[r2SCAN+rVV10] double perovskite La2NiPtO6: magnetic moment = 0.0 μB/atom
[DFT-PBE] Nb7B4C4 [Immm, #71]: magnetic moment = 0.0 μB/atom
[DFT-r2SCAN] Sr6NiZn3 [Immm, #71]: magnetic moment = 0.0 μB/atom
[DFT-HSE06] lithium nickel oxide [C2/c, #15]: magnetic moment = 0.2 μB/atom